Simulation summary

The (110) surface of TaPtAl [F-43m] (14.9 Å film) was studied in PET-OMat-S (machine-learned potential), where its surface energy σ equals 2.2 J/m².